SrMgO2 in P3121 (lattice parameters set to BaMgO2 values) was studied in HSE, where its lowest optical phonon at the zone centre (negative if imaginary) equals 57.75 cm⁻¹. Within GGA-PBEsol, LiO in C2/m is found to have a lowest optical phonon at the zone centre (negative if imaginary) of 215.9 cm⁻¹.